Computed values

Crystal & Symmetry & Method & Remark & Energy of mixing from CrSb2 and WSb2 in the I4/mcm structure [meV/atom] \\
\hline
CrW3Sb8 & P422, #89 & PBEsol+SOC & not the ground state; doubtful: it includes the strain energy of another functional's geometry & -12.54 \\